Computed values

## YCo3Cu2 [P6/mmm]
r2SCAN meta-GGA results
11 component of the elastic stiffness tensor in Voigt notation: 215 GPa
12 component of the elastic stiffness tensor in Voigt notation: 99.7 GPa
13 component of the elastic stiffness tensor in Voigt notation: 79.4 GPa
33 component of the elastic stiffness tensor in Voigt notation: 203 GPa
44 component of the elastic stiffness tensor in Voigt notation: 49.7 GPa